First-principles data

| Compound | Space group | Case | Functional | Remark | Surface energy [J/m2] |
|---|---|---|---|---|---|
| Rh5AgIn4(110) slab | P4/mmm, #123 | film thickness 9.0 Å | HSE12s | doubtful: it includes the strain energy of another functional's geometry | 1.44 |
| RuRh2Pt | I4/mmm | (100) surface, 9.5 Å film | HISS+SOC | doubtful: it includes the strain energy of another functional's geometry | 2.92 |
| Au2Al | Cmc21 | (010) surface, 4.4 Å film | HISS | doubtful: it includes the strain energy of another functional's geometry | 1.12 |
| Cs2SnZn2Te4(010) slab | C2/m, #12 | film thickness 4.5 Å | r2SCAN+SOC | doubtful: it includes the strain energy of another functional's geometry | 0.20 |
| PdCuZnAl(110) slab | P4mm, #99 | film thickness 10.7 Å | MACE-MPA-0 (machine-learned potential) | - | 1.06 |
| CuAu5Sn4 | I4 | (110) surface, 11.8 Å film | BLYP | doubtful: it includes the strain energy of another functional's geometry | 0.28 |
| BaZnSe2(001) slab | Pnma, #62 | film thickness 22.8 Å | r2SCAN | - | 0.55 |
| CoPt3Ni2(100) slab | C2/m, #12 | film thickness 6.5 Å | PBEsol+SOC | doubtful: it includes the strain energy of another functional's geometry | 1.95 |
| Cr2Mn(10-10) slab | P-3m1, #164 | film thickness 10.2 Å | HISS | doubtful: it includes the strain energy of another functional's geometry | 3.69 |
| pyrite-type GeN2 | Pa-3 | (110) surface, 6.6 Å film | PET-OMat-S (machine-learned potential) | - | 1.96 |
| MgAu4CuAl2(10-10) slab | R-3m, #166 | film thickness 3.9 Å | PBEsol | - | 1.18 |
| Pd2Au8Al(100) slab | C2/m, #12 | film thickness 20.7 Å | PBEsol | - | 1.46 |
| CsBeF3(001) slab | P212121, #19 | film thickness 6.5 Å | HISS | doubtful: it includes the strain energy of another functional's geometry | 0.11 |
| coldwellite (Pd3Ag2S) | - | (001) facet, film thickness 5.4 Å | r2SCAN | - | 1.08 |
| ZrCu2Si2 | I4/mmm | (100) surface, 11.2 Å film | r2SCAN | - | 1.84 |
| inverse perovskite Sr3GeO(001) slab | Pnma, #62 | film thickness 14.1 Å | r2SCAN | doubtful: the cell's symmetry or starting geometry may have kept it from a lower structure | 0.64 |
| Sr2InSn | P21/m | (100) surface, 6.2 Å film | rev-vdW-DF2 | doubtful: it includes the strain energy of another functional's geometry | 0.72 |
| CaTl2Br4(100) slab | C2/m, #12 | film thickness 18.3 Å | SevenNet-0 (machine-learned potential) | - | 0.05 |
| Ti5V3C2N2(010) slab | Cm, #8 | film thickness 10.2 Å | SOGGA | doubtful: it includes the strain energy of another functional's geometry | 2.79 |
| YRhGe(110) slab | Pnma, #62 | film thickness 9.1 Å | r2SCAN | doubtful: the cells may differ in a second way, such as a distortion that only some of them made, so their differences needn't come from the stated change | 1.78 |
| Ti4RuCoCu2(110) slab | P4mm, #99 | film thickness 6.5 Å | PBEsol | - | 2.05 |
| CsKC2 | Pnma | (010) surface, 11.7 Å film | SG4 | doubtful: it includes the strain energy of another functional's geometry | 0.22 |
| LaCO(010) slab | C2/m, #12 | film thickness 7.9 Å | MACE-MPA-0 (machine-learned potential) | - | 0.88 |
| LuB12 | Fm-3m | (001) surface, 7.4 Å film | HSE06 | doubtful: it includes the strain energy of another functional's geometry | 4.24 |
| MgHf2O5 | Cmcm | (001) surface, 15.5 Å film | optB88-vdW | doubtful: it includes the strain energy of another functional's geometry | 1.89 |
| Ti3C2N | Immm | (010) surface, 8.5 Å film | PBEsol | - | 1.70 |
| Co2Pt(100) slab | Pnma, #62 | film thickness 5.1 Å | PBEsol+SOC | doubtful: it includes the strain energy of another functional's geometry | 2.54 |
| Sc2Ti2Ge2N(100) slab | I4/mmm, #139 | film thickness 6.0 Å | HSE06 | doubtful: it includes the strain energy of another functional's geometry | 1.72 |
| YCu4Zn2(100) slab | I4/mmm, #139 | film thickness 6.4 Å | PET-OMAD-S (machine-learned potential) | - | 1.60 |
| CdC4N2H4Cl2 | C2/m | (100) surface, 5.8 Å film | LDA | doubtful: it includes the strain energy of another functional's geometry | 0.17 |
| Mg2HfO4 | C2/m | (100) surface, 15.8 Å film | LDA | doubtful: it includes the strain energy of another functional's geometry | 0.95 |
| Ga5NP4(100) slab | Imm2, #44 | film thickness 5.6 Å | r2SCAN | - | 0.94 |